DFT results

BaCuF4 in P4/mbm by MVS -> net spin moment 0.17 Bohr magnetons per atom
Mg5CdO6 in P-6m2 by SevenNet-0 (machine-learned potential) -> cell volume per atom 12.4 A^3/atom
ScY2LuO6 in P3m1 by HSE06+BSE (remark: doubtful) -> binding energy of the lowest zero-momentum exciton 0.695 eV, excitation energy of the lowest-lying bright excitonic state 5.197 eV, refractive index at λ = 589 nm from the Bethe–Salpeter equation 2.164
ordered InP0.25As0.5Sb0.25 in P-4m2 by optB88-vdW -> cell volume per atom 30.3 A^3/atom
BSe (boron monoselenide) in P-3m1 by rev-vdW-DF2 (remark: without LO-TO splitting) -> ω_max(Γ) 1027 cm^-1
Rb2InGaH4 in Amm2, on the lattice of K2InGaH4 by TASK -> calculated minimum direct band gap 2.101 eV
Ca2Ag3 in P-3m1 by HISS -> calculated band gap 0.00 eV
Rb3AlH6 in Fm-3m by DSH -> calculated band gap 5.41 eV
ordered HgS0.2Se0.8 in I4/mmm by TM -> electronic density of states near the Fermi level (within about 0.2 eV) 0.461 states/eV per atom
AlSb (aluminum antimonide) in P63/mmc by HSE06 -> lowest ω_opt(Γ) (< 0 if imaginary) 109.0 cm^-1
In3Ga2AlSb6 in C222 by r2SCAN+D3(BJ)-ATM -> electron band mass 0.03 m_e
GeSi2 in P3m1 by SCAN+rVV10 (remark: doubtful: it includes the strain energy of another functional's geometry) -> formation enthalpy 0.02 eV atom⁻¹
VCuAs in P4/nmm by N12 -> stiffness matrix element C33 305.3 GPa, stiffness matrix element C44 11.29 GPa, highest phonon frequency at q = 0 for the cell used in the calculation 344.0 cm^-1, Poisson's ratio (Hill) 0.394, polycrystalline longitudinal elastic wave velocity v_l 4.912 km s⁻¹, transverse wave speed c_T in a polycrystalline solid 2.056 km s⁻¹
La2TeSeO6F2 in P1 by HSE06+BSE (remark: doubtful) -> binding energy of the lowest zero-momentum exciton 1.359 eV, excitation energy of the lowest-lying bright excitonic state 4.048 eV, refractive index at λ = 589 nm from the Bethe–Salpeter equation 1.871
Al4PN3 in P-43m by LDA -> cell volume per atom 12.3 A^3/atom
Na3AuO in Pm-3m by PBEsol+D3(BJ) -> calculated band gap 0.98 eV